orthorhombic RhZnLi$_2$F$_8$ [Cmmm, orthorhombic]
functional: DFT (r2SCAN)
electric field gradient (EFG) V$_{zz}$ at lithium nuclei: 0.073 ×10²¹ V/m²
electric field gradient asymmetry η at the lithium nucleus: 0.26
absolute value of the nuclear quadrupole coupling constant of lithium: 0.071 MHz
highest pure quadrupole resonance frequency of lithium: 0.036 MHz
electric field gradient (EFG) V$_{zz}$ at zinc nuclei: -10.4 ×10²¹ V/m²
electric field gradient asymmetry η at the zinc nucleus: 0.49

hexagonal GaMn$_{12}$Y$_2$Ge$_{11}$ [P6mm, hexagonal]
functional: DFT (r2SCAN)
electric field gradient (EFG) V$_{zz}$ at gallium nuclei: -3.16 ×10²¹ V/m²
electric field gradient asymmetry η at the gallium nucleus: 0.00
absolute value of the nuclear quadrupole coupling constant of gallium: 13.1 MHz
highest pure quadrupole resonance frequency of gallium: 6.54 MHz

monoclinic MoLiNaF$_6$ [C2/c, monoclinic]
functional: r²SCAN+U
electric field gradient (EFG) V$_{zz}$ at sodium nuclei: -0.59 ×10²¹ V/m²
electric field gradient asymmetry η at the sodium nucleus: 0.23
absolute value of the nuclear quadrupole coupling constant of sodium: 1.47 MHz
highest pure quadrupole resonance frequency of sodium: 0.744 MHz
electric field gradient (EFG) V$_{zz}$ at lithium nuclei: 0.07 ×10²¹ V/m²
electric field gradient asymmetry η at the lithium nucleus: 0.83

BaLuCo4O7 [Cc]
functional: r²SCAN+U
electric field gradient (EFG) V$_{zz}$ at barium nuclei: -4.50 ×10²¹ V/m²
electric field gradient asymmetry η at the barium nucleus: 0.58
absolute value of the nuclear quadrupole coupling constant of barium: 25.7 MHz
highest pure quadrupole resonance frequency of barium: 13.5 MHz
electric field gradient (EFG) V$_{zz}$ at lutetium nuclei: -5.15 ×10²¹ V/m²
electric field gradient asymmetry η at the lutetium nucleus: 0.68

Ni2Ga2Ge [P-3m1]
functional: DFT (r2SCAN)
electric field gradient (EFG) V$_{zz}$ at nickel nuclei: -0.20 ×10²¹ V/m²
electric field gradient asymmetry η at the nickel nucleus: 0.00
absolute value of the nuclear quadrupole coupling constant of nickel: 0.782 MHz
highest pure quadrupole resonance frequency of nickel: 0.391 MHz
electric field gradient (EFG) V$_{zz}$ at gallium nuclei: -5.83 ×10²¹ V/m²
electric field gradient asymmetry η at the gallium nucleus: 0.00

TbO(OH) [P21/m]
functional: DFT (r2SCAN)
electric field gradient (EFG) V$_{zz}$ at hydrogen nuclei: 4.52 ×10²¹ V/m²
electric field gradient asymmetry η at the hydrogen nucleus: 0.00
absolute value of the nuclear quadrupole coupling constant of hydrogen: 0.312 MHz
highest pure quadrupole resonance frequency of hydrogen: 0.234 MHz

orthorhombic AuAgCa$_2$ [Pmc2$_1$, orthorhombic]
functional: DFT (r2SCAN)
electric field gradient (EFG) V$_{zz}$ at silver nuclei: 5.35 ×10²¹ V/m²
electric field gradient asymmetry η at the silver nucleus: 0.91

monoclinic Au$_2$Pd$_8$Mn [C2/m, monoclinic]
functional: DFT (r2SCAN)
electric field gradient (EFG) V$_{zz}$ at manganese nuclei: -0.24 ×10²¹ V/m²
electric field gradient asymmetry η at the manganese nucleus: 0.94
absolute value of the nuclear quadrupole coupling constant of manganese: 1.88 MHz
highest pure quadrupole resonance frequency of manganese: 0.501 MHz